Computed values

At the r2SCAN+rVV10 level, the (100) surface of tetragonal Zn5S2Te3 [I-4m2] (8.2 Å thin film) shows an ionization potential (IP) of 5.37 eV.
According to N12, a freestanding sheet of monoclinic PtSn4S10 [C2/m] (layer count 1) has an ionization potential (IP) of 6.35 eV.
According to rev-vdW-DF2, a freestanding sheet of orthorhombic SiTe [Cmc21] (layer count 1) has an ionization potential (IP) of 4.40 eV.
At the DFT (LDA) level, the (11-20) surface of trigonal GaSrSiH [P3m1] (4.2 Å thin film) shows an ionization potential (IP) of 4.05 eV.
According to DFT-r2SCAN, the (010) surface of monoclinic ZnNa2PH [P21/m] (9.9 Å thin film) has an ionization potential (IP) of 4.17 eV.
According to DFT (LDA), the (11-20) surface of trigonal ScY3C2Se2 [P3m1] (7.3 Å thin film) has an ionization potential (IP) of 3.96 eV.
At the HSE12 level, the (11-20) surface of hexagonal LiO [P-6m2] (9.3 Å thin film) shows an ionization potential (IP) of 5.25 eV.
At the HSEsol level, the (010) surface of orthorhombic SrHN [Pnma] (9.7 Å thin film) shows an ionization potential (IP) of 3.26 eV.
According to rev-vdW-DF2, a freestanding sheet of monoclinic CoPS3 [C2/m] (2 layers thick) has an ionization potential (IP) of 5.14 eV.
At the DFT-PBEsol level, a neutral Ca vacancy in a sheet of Ca2PbBr6 (27-atom cell) shows an ionization potential (IP) of 6.94 eV.
According to HSE12, the (100) surface of Cd5S4Te [I-4m2] (8.5 Å film) has an ionization potential (IP) of 5.89 eV.
At the DFT-PBEsol level, the (11-20) surface of RbNaHg2Br6 [R-3] (10.7 Å film) (remark: doubtful: the cells may differ in a second way, such as a distortion that only some of them made, so their differences needn't come from the stated change) shows an ionization potential (IP) of 6.72 eV.